At the B3LYP-D4/C-PCM level, the first transition state in the aqueous oxidation of the Ga-Sb bond of Ga(OH)2(H2O)-SbH2 (a cluster model of GaSb) by H2O2 (3 further explicit waters, etchant at 1 mol/L, multistep oxidation; at this point: Ga-O forms and H transfer) shows an internuclear distance of the scissile Ga–Sb bond to the leaving group of 2.615 angstrom, an abs(ν_imag) of 228 cm-1, a r(Ga–O, forming) of 2.392 angstrom and a forming bond–leaving group bond angle of 96 degrees.
According to B3LYP-D4/C-PCM, the TS2 structure for aqueous-phase Ga–Sb scission of Ga(OH)2(H2O)-SbH2 (a molecular model of GaSb) by the OH⁻ anion (3 further explicit waters, etchant at 1 mol/L, hydrolysis; at this point: H transfer) has an internuclear distance of the scissile Ga–Sb bond to the leaving group of 4.208 angstrom and an abs(ν_imag) of 1286 cm-1.